First-principles data

| formula | symmetry | system | theory | remark | surface energy γ [J m-2] | experiment |
|---|---|---|---|---|---|---|
| alpha-quartz SiO$_2$ | P3$_2$21 | (0001) surface, 18.4 Å film | DFT (PBE) | - | 2.2 | SiO2 (quartz, P3121): mean surface energy = 0.78 J/m² (powder) |
| CaSnO$_3$ | R$\bar{3}$ | (0001) surface, 5.1 Å film | rigid-ion Morse (force field) | - | 1.0 | - |
| ScInN2 | P4/mmm | (110) surface, 9.2 Å film | DFT-LDA | - | 1.2 | - |
| InAuNiSn | P3m1 | (11$\bar{2}$0) surface, 6.3 Å film | MACE-MPA-0 (machine-learned potential) | - | 0.8 | - |
| rock-salt AgCl | - | (001) surface, 10.9 Å film | PET-MAD-S 1.6+D3(BJ) (machine-learned potential) | - | 0.4 | - |
| w-BN | - | (11$\bar{2}$0) surface, 10.2 Å film | DFT (PBE) | - | 2.2 | - |
| CdSnP$_2$ | R3m | (11$\bar{2}$0) surface, 4.2 Å film | MACE-MPA-0 (machine-learned potential) | - | 0.4 | - |
| β-FeB | Pnma | (001) surface, 6.0 Å film | DFT-LDA | doubtful: it includes the strain energy of another functional's geometry | 3.6 | - |
| hexagonal ReB$_2$ | P6$_3$/mmc | (10$\bar{1}$0) surface, 5.0 Å film | DFT (PBE) | - | 3.1 | - |
| fcc Au | - | (111) surface, 11.8 Å film | DFT (PBEsol) | - | 1.0 | Au (Fm-3m): mean surface energy = 1.41 J/m² (at melting point, in vacuum, zero creep) |
| BaSrF$_2$Cl$_2$ | Imma | (110) surface, 4.3 Å film | DFT (PBE) | - | 0.2 | - |
| NiCdSn2 | P-3m1 | (10-10) surface, 14.6 Å film | DFT (PBE) | doubtful: it includes the strain energy of another functional's geometry | 0.6 | - |
| ε-Ag$_3$Sn | Pmmn | (100) surface, 4.8 Å film | PET-OMat-S (machine-learned potential) | - | 0.5 | - |
| ilmenite-type ZnSnO$_3$ | R$\bar{3}$ | (0001) surface, 19.1 Å film | rigid-ion Morse (force field) | - | 0.9 | - |
| antifluorite K$_2$S | - | (111) surface, 8.6 Å film | CHGNet 0.3.0 (machine-learned potential) | - | 0.1 | - |
| Mg$_3$Zn$_2$O$_5$ | Immm | (010) surface, 4.2 Å film | DFT (PBEsol) | - | 0.9 | - |
| Mn$_2$PAs | Pmc2$_1$ | (010) surface, 17.7 Å film | PET-OMat-S (machine-learned potential) | - | 1.8 | - |
| TaW | Cmme | (010) surface, 9.2 Å film | EAM (force field) | - | 2.2 | - |
| HfTiS$_4$ | Pc | (010) surface, 18.6 Å film | revPBE | doubtful: it includes the strain energy of another functional's geometry | 0.6 | - |
| YScInN$_3$ | Imm2 | (010) surface, 9.4 Å film | MACE-MPA-0+D3(BJ) (machine-learned potential) | - | 1.4 | - |
| TiClF | P6$_3$/mmc | (11$\bar{2}$0) surface, 8.1 Å film | DFT (PBEsol) | doubtful: it includes the strain energy of another functional's geometry | -0.2 | - |
| CoCu | C2/m | (100) surface, 12.3 Å film | DFT (PBE) | - | 1.7 | - |
| ZrTiO$_4$ | I4$_1$/a | (001) surface, 7.8 Å film | SevenNet-l3i5 (machine-learned potential) | - | 0.7 | - |
| CoNiGeSi | Pmc2$_1$ | (010) surface, 5.8 Å film | MACE-MPA-0 (machine-learned potential) | - | 2.0 | - |
| Ta$_2$NbC$_3$ | P$\bar{6}$2m | (10$\bar{1}$1) surface, 7.5 Å film | DFT (PBEsol) | - | 2.4 | - |
| Nb$_2$WMo$_2$ | C2/m | (100) surface, 13.0 Å film | DFT (PBEsol) | - | 3.0 | - |
| C40 NbSi$_2$ | P6$_2$22 | (0001) surface, 6.6 Å film | PET-OMAD-S (machine-learned potential) | - | 2.1 | - |
| Li$_4$Cl$_3$Br | C2/m | (010) surface, 5.5 Å film | r2SCAN meta-GGA | doubtful: it includes the strain energy of another functional's geometry | 0.4 | - |
| orthorhombic MoGe$_2$ | - | (001) surface, 12.8 Å film | SevenNet-l3i5 (machine-learned potential) | - | 1.8 | - |
| Ni$_2$Cu$_3$ | Immm | (001) surface, 18.6 Å film | EAM (force field) | - | 2.5 | - |
| FeB-type ZrSi | - | (100) surface, 3.5 Å film | DFT (PBE) | doubtful: it includes the strain energy of another functional's geometry | 2.3 | - |
| Ga$_2$AlPAs$_2$ | Imm2 | (010) surface, 6.0 Å film | DFT (PBE) | - | 0.7 | - |